Simulation summary

With DFT-HSE06, we obtain for the Nb_Zr–Fᵢ center in monoclinic zirconia [P2₁/c] (charge -2, spin 1, about C1 symmetry, nucleus: O with 3 Zr at 2.14 to 2.22 Å and 1 Nb at 2.22 Å, 2.22 Å from the atom with the most spin) a ¹⁷O hyperfine coupling (Axx + Ayy + Azz)/3 of 1.68 MHz, an anisotropic ¹⁷O hyperfine coupling constant b (A∥ = a + 2b) of 1.46 MHz, a nuclear quadrupole coupling constant of ¹⁷O of -0.78 MHz, an electric field gradient asymmetry parameter of 0.55, an atomic spin population (Voronoi partitioning) of 0.058 electrons and a PAW-sphere p spin population of the atom of 0.010 electrons.